DFT results

With r2SCAN, we obtain for cubic Fe2Pd(211) (Fd-3m) a surface energy of 2.07 J/m2.

With PBEsol, we obtain for tetragonal Ti3Si(130) (P4_2/n) a surface energy of 2.23 J/m2.

With r2SCAN, we obtain for trigonal VFe3Al2(10-11) (P-3m1) a surface energy of 2.30 J/m2.

Calculations on monoclinic Ti5Sn2(31-1) (C2/m) with PBEsol yield a surface energy of 1.66 J/m2.

Calculations on trigonal NiAs2O6(2-1-12) (P-31m) with r2SCAN yield a surface energy of 1.18 J/m2.

With r2SCAN, we obtain for orthorhombic MgZn2Se3(310) (Cmc2_1) a surface energy of 0.41 J/m2.

Calculations on tetragonal Cd3ZnSe4(001) (I-42m) with r2SCAN yield a surface energy of 0.51 J/m2.

With r2SCAN, we obtain for monoclinic AgZnGaTe3(112) (Cm) a surface energy of 0.29 J/m2.

With r2SCAN, we obtain for orthorhombic Mg6Au(112) (Cmcm) a surface energy of 0.87 J/m2.

With r2SCAN, we obtain for monoclinic NiCrTe4(100) (C2/m) a surface energy of 0.09 J/m2.

Calculations on the (210) surface of WMo3 (Fm-3m) with r2SCAN yield a surface energy of 3.51 J/m2.

Calculations on trigonal Li2CeN2(10-11) (P-3m1) with r2SCAN yield a surface energy of 0.77 J/m2.

With r2SCAN, we obtain for orthorhombic Sr2F5(110) (Ibam) a surface energy of 0.57 J/m2.

Calculations on orthorhombic Ca3Bi4(011) (Fdd2) with r2SCAN yield a surface energy of 0.46 J/m2.

With r2SCAN+rVV10, we obtain for rhombohedral MgB(0001) (R-3m) a surface energy of 1.06 J/m2.

With r2SCAN+rVV10, we obtain for the (010) surface of SnTa2Se4 (Imm2) a surface energy of 0.24 J/m2.

Calculations on Ir3Ge7-type Mo3Sb7(211) with r2SCAN yield a surface energy of 0.93 J/m2.

Calculations on monoclinic SnS2O6F2(11-1) (P2_1/c) with r2SCAN+rVV10 yield a surface energy of 0.26 J/m2.

Calculations on orthorhombic Sc9Ni5Ge8(011) (Immm) (without spin polarization) with r2SCAN yield a surface energy of 1.49 J/m2.

Calculations on the (101) surface of Sr4Zr3TiO12 (P4/mmm) with r2SCAN (remark: perhaps lowered by a distortion) yield a surface energy of 1.17 J/m2.

Calculations on rhombohedral V8Sn(01-12) (R-3) with PBEsol yield a surface energy of 2.36 J/m2.

With r2SCAN, we obtain for the (10-17) surface of ilmenite-type ZnTiO3 (R-3) a surface energy of 0.84 J/m2.

Calculations on the (118) surface of TaGa2 (I41/amd) with r2SCAN yield a surface energy of 1.19 J/m2.

Calculations on the (100) surface of Hf2Ni3As3 (Pnma) (no spin) with r2SCAN yield a surface energy of 1.55 J/m2.

With r2SCAN, we obtain for the (110) surface of Sr4Fe4O11 (Cmmm) (remark: may be polar) a surface energy of 1.23 J/m2.

With r2SCAN, we obtain for Ti5Al2C3 MAX phase(01-15) a surface energy of 2.24 J/m2.

With r2SCAN, we obtain for the (0001) surface of HfBe2 (P6/mmm) a surface energy of 2.49 J/m2.

Calculations on rhombohedral BaZr4S8(0001) (R-3m) with r2SCAN yield a surface energy of 0.34 J/m2.

Calculations on the (20-1) surface of Cu2HgSnSeS3 (Cm) with r2SCAN yield a surface energy of 0.42 J/m2.

Calculations on double perovskite La2MgZrO6(11-2) with r2SCAN+rVV10 yield a surface energy of 1.47 J/m2.

With r2SCAN, we obtain for rhombohedral Mg3MnNi8(10-14) (R3m) a surface energy of 1.87 J/m2.

Calculations on monoclinic Na3GaF6(10-2) (P2_1/c) with r2SCAN (remark: perhaps lowered by a distortion) yield a surface energy of 0.52 J/m2.